[r²SCAN] Ca2Zn4AlSi3 (P-4m2): shear modulus = 44.9 GPa, Young's modulus = 112 GPa, Poisson ratio = 0.25, density = 4.18 g/cm³, hydrostatic bulk modulus = 74.6 GPa, universal anisotropy index = 0.17
[r²SCAN] Ga8BiAs7 (F-43m): shear modulus = 43.3 GPa, Young's modulus = 107 GPa, Poisson ratio = 0.23, density = 5.63 g/cm³, hydrostatic bulk modulus = 66.7 GPa, universal anisotropy index = 0.42